PBE+D3(BJ) gives MoPtS4 [P-3m1] a mass density of 6.616 g/cm³, a mean nearest-neighbour distance of 2.418 Å, an a of 3.237 Å, a cell parameter along the c axis of 23.20 Å and a mean Pt-site bond distance (CN = 6) of 2.428 Å.
DFT-PBE predicts that PdCo2Si6 [I4/mmm, no. 139] has a mass density of 5.232 g/cm³, a mean nearest-neighbour distance of 2.334 Å, an a of 3.796 Å, a cell parameter along the c axis of 17.30 Å and a mean Pd-site bond distance (CN = 8) of 2.521 Å.
rVV10 gives CdI2-type VCl2 [P-3m1] (remark: not the ground state) a mass density of 3.113 g/cm³, a mean nearest-neighbour distance of 2.505 Å, an a of 3.663 Å, a cell parameter along the c axis of 5.594 Å and a mean V-site bond distance (CN = 6) of 2.505 Å. In experiments on it, the density is 3.09 g/cm³ (hexagonal) and a = 3.6, c = 5.84 Å (CdI2 type, 298 K).
DFT-PBE gives SnVSrBaO6 [P3m1, no. 156] a mass density of 5.196 g/cm³, a mean nearest-neighbour distance of 2.129 Å, an a of 5.860 Å, a cell parameter along the c axis of 5.272 Å and a mean V-site bond distance (CN = 6) of 1.972 Å.
DFT-r2SCAN gives Hf3Al3C5 [P63/mmc] a mass density of 8.636 g/cm³, a mean nearest-neighbour distance of 2.123 Å, an a of 3.314 Å, a cell parameter along the c axis of 27.35 Å and a mean Hf-site bond distance (CN = 6) of 2.359 Å.
DFT-PBEsol predicts that AlZn4Sr5 [P4/mmm, no. 123] has a mass density of 4.248 g/cm³, a mean nearest-neighbour distance of 3.317 Å, an a of 3.847 Å, a cell parameter along the c axis of 19.19 Å and an average distance from the Zn site to the atoms in its nearest-neighbour shell of 3.466 Å.
DFT-PBEsol gives ordered Ge0.1Si0.9 [I-4m2, no. 119] a mass density of 2.662 g/cm³, a mean nearest-neighbour distance of 2.359 Å, an a of 3.859 Å, a cell parameter along the c axis of 27.27 Å and a mean Ge-site bond distance (CN = 4) of 2.386 Å.
DFT-r2SCAN gives Cd4S2SeTe [C2/m] a mass density of 6.496 g/cm³, a mean nearest-neighbour distance of 2.754 Å, an a of 13.36 Å, a lattice constant b of 3.998 Å, a cell parameter along the c axis of 7.005 Å and a β (conventional cell) of 100.1 deg.
DFT-PBEsol predicts that ordered In0.5Ga0.5Sb [P3m1, no. 156] has a mass density of 5.628 g/cm³, a mean nearest-neighbour distance of 2.698 Å, an a of 4.453 Å, a cell parameter along the c axis of 7.355 Å and a mean In-site bond distance (CN = 4) of 2.788 Å.
DFT-PBEsol gives Li2TaPO6 [R3] a mass density of 6.026 g/cm³, a mean nearest-neighbour distance of 1.790 Å, an a of 4.914 Å, a cell parameter along the c axis of 12.72 Å and a mean P-site bond distance (CN = 6) of 1.711 Å.
rev-vdW-DF2 gives ordered Si0.5Ge0.5O2 [P-4m2, no. 115] a mass density of 4.060 g/cm³, a mean nearest-neighbour distance of 1.722 Å, an a of 2.939 Å, a cell parameter along the c axis of 7.798 Å and a mean Si-site bond distance (CN = 4) of 1.670 Å.
DFT-PBE gives InBP2 [P3m1] a mass density of 4.220 g/cm³, a mean nearest-neighbour distance of 2.183 Å, an a of 3.681 Å, a cell parameter along the c axis of 18.87 Å and a mean B-site bond distance (CN = 4) of 2.146 Å.